the reaction Ru(C6H6)(chd)* → Ru(C6H6)* + chd* on Ru(0001) precovered with 1.3 chd per nm², 1.59 nm² cell, chd: 1,3-cyclohexadiene
functional: RPBE//rev-vdW-DF2
remark: the search may have missed a lower arrangement of the layer; only an estimate, as no saddle converged; the reactant is unbound in this method, so this means little
activation barrier from the adsorbed reactant: 3.50 eV

the reaction HCOOH* → HCOO* + H* on Mo(110) precovered with 5.3 Cl per nm², 1.12 nm² cell
functional: RPBE//rev-vdW-DF2
remark: the layer rearranges into a higher form than its reference, and a lower one may exist; the barrier may be too high, as the path starts above the reactants' lowest state
activation barrier from the adsorbed reactant: 0.29 eV
reverse activation barrier from the separately adsorbed products: 1.61 eV

dissociation of adsorbed H₂O into adsorbed OH and H on CO-precovered Rh(111) (9.9 CO per nm²), cell cross-section 1.01 nm^2
functional: r²SCAN+rVV10//rev-vdW-DF2
remark: the same calculation in rev-vdW-DF2 missed its lab check on clean surfaces' barriers; the slab's lower magnetic state isn't used
activation barrier from the adsorbed reactant: 1.59 eV
reverse activation barrier from the separately adsorbed products: 0.97 eV
energy of the transition state relative to the gas-phase reactant: 0.57 eV
energy of the transition state less that on the clean surface, both relative to the gas: 0.24 eV

reaction AlH3(N(CH3)3)* → AlH2(N(CH3)3)* + H* on Ir(111) precovered with 11.6 F per nm², cell cross-section 1.03 nm^2
functional: optB88-vdW//rev-vdW-DF2
remark: the same calculation in rev-vdW-DF2 missed its lab check on clean surfaces' barriers; it may split as it lands; the saddle has no imaginary mode on a rigid slab
activation barrier from the adsorbed reactant: 0.15 eV